At the r2SCAN+rVV10 level, N₂H₄ on a free-standing MoS₂ monolayer (intact molecule, surface coverage 0.72 nm^-2) shows a shortest non-bonded adsorbate N to surface S distance of 3.22 angstrom, a maximum adsorption-induced N–N bond length change of -0.004 angstrom and a largest N-H bond length change, adsorbed minus free molecule of 0.003 angstrom.